At the rev-vdW-DF2 level, the reaction Sc(MeCp)2* → Sc(MeCp)* + (MeCp)* on Al/Sc-terminated Al3Sc(111) (remark: DFT didn't follow the whole path) shows a stretched Sc-C bond length in the TS geometry (bond breaking) of 4.23 Å, an absolute value of the transition-state imaginary frequency, frozen slab of 43 cm⁻¹, a net QTAIM charge on the adsorbate in the transition state of 0.16 e and a zero-point energy contribution to the forward activation barrier of 0.00 eV.